DFT results

We ran r2SCAN+rVV10 on Pb(001) on a TiSi(001) substrate and found that its W_sep is 1.28 J/m², its Wad (capped at 2γ_metal) is 0.93 J/m², its contact angle is 0 degrees and its interfacial separation is 2.09 Å.
When amorphous Zr0.6La0.4O1.8/GaN is calculated with r2SCAN meta-GGA (remark: a learned potential made the glass), the gate insulator density ρ_ins is 5.689 g/cc and the high-frequency dielectric constant of the insulator is 4.387.